Computed values

With rev-vdW-DF2//r2SCAN+rVV10, we obtain for a neutral C atom on Si's site in H-terminated Si(001)-(2×1) under +3.0% in-plane strain (2.51 nm² cell) (remark: r2SCAN+rVV10 missed its lab check) a layer-9-to-layer-6 segregation energy, negative values favour segregation of -0.03 eV.
With rev-vdW-DF2//r2SCAN+rVV10, we obtain for a neutral As atom on Ge's site in H/Ge(001)-(2×1) (1.28 nm² cell) (remark: r2SCAN+rVV10 missed its lab check) a layer-9-to-layer-6 segregation energy, negative values favour segregation of -0.01 eV and a segregation energy from the ninth atomic layer to the top atomic layer, with that site's H gone to the gas as ½ H2 (negative if favourable) of -0.84 eV.
Calculations on a neutral Sn atom on Si's site in Cl/Si(001)-(2×1) (2.36 nm² cell) with r2SCAN+rVV10 (remark: this method missed its lab check) yield a layer-9-to-layer-6 segregation energy, negative values favour segregation of -0.01 eV.
Calculations on a neutral Si atom on Ge's site in Cl-covered Ge(001)-2×1 (1.28 nm² cell) with RPBE//r2SCAN+rVV10 (remark: r2SCAN+rVV10 missed its lab check) yield a layer-9-to-layer-6 segregation energy, negative values favour segregation of 0.00 eV.
Calculations on a neutral P atom on Si's site in Br/Si(001)-(2×1) (2.36 nm² cell) with HSE06-D3(BJ)//r2SCAN+rVV10 (remark: r2SCAN+rVV10 missed its lab check; its electronic state is in doubt) yield a layer-9-to-layer-6 segregation energy, negative values favour segregation of 0.01 eV and a segregation energy from the ninth atomic layer to the top atomic layer, with that site's Br gone to the gas as ½ Br2 (negative if favourable) of 0.61 eV.
With rev-vdW-DF2//r2SCAN+rVV10, we obtain for a neutral Al atom on Si's site in clean Si(001)-2×1, calculated in a cell of four dimers (1.18 nm² cell) (remark: r2SCAN+rVV10 missed its lab check; may include the trapping of the dopant's carrier) a layer-9-to-layer-6 segregation energy, negative values favour segregation of 0.08 eV.
With RPBE//r2SCAN+rVV10, we obtain for a neutral P atom on Ge's site in H/Ge(001)-(2×1) (1.28 nm² cell) (remark: r2SCAN+rVV10 missed its lab check) a layer-9-to-layer-6 segregation energy, negative values favour segregation of -0.03 eV and a segregation energy from the ninth atomic layer to the top atomic layer, with that site's H gone to the gas as ½ H2 (negative if favourable) of -0.82 eV.
With HSE06-D3(BJ)//r2SCAN+rVV10, we obtain for a neutral Sb atom on Si's site in clean Si(001)-2×1 (2.36 nm² cell) (remark: r2SCAN+rVV10 missed its lab check; its electronic state is in doubt) a layer-9-to-layer-6 segregation energy, negative values favour segregation of -0.14 eV.